| Formula | Symmetry | System | Theory | Remark | Result |
|---|---|---|---|---|---|
| iridium monosilicide | Pnma | free-standing 0.74 nm diameter [010] nanowire, 10 atoms/cell, cell formula Ir5Si5, 300 K, I ∥ wire axis | DFT (r2SCAN) | not checked against measurements; magnetic here, unlike the bulk, perhaps spuriously; functionals differ widely on its moments; its moments gain little, and may vanish with more k-points | ballistic conductance (Fermi level shifted by -0.2 eV) 2.25 G₀; ballistic conductance (Fermi level shifted by -0.1 eV) 2.91 G₀; ballistic conductance (Fermi level shifted by +0.1 eV) 4.44 G₀; ballistic conductance (Fermi level shifted by +0.2 eV) 4.37 G₀ |
| amorphous InGaZnO4 (cooled at 3 K/ps) | - | O atom (bonded to 2 In and 1 Ga; 3.57 Å from the defect) at an O vacancy holding two H (charge +2; as one H on metal and a hydroxyl; the missing O was bonded to 2 In and 1 Ga; nearest metals Ga at 1.9 Å, In at 2.0 Å, In at 2.3 Å, Ga at 3.3 Å and Zn at 3.6 Å) | DFT (r2SCAN) | not checked against measurements; a learned potential made the glass; without the cell's charged background, about 0.2 eV higher per unit of positive charge; with the core hole its sign may differ | initial-state O 1s binding-energy shift (relative to its element's mean in the defect-free film) 0.17 eV; initial-state O 1s binding-energy shift (relative to the same atom without the defect) 0.11 eV |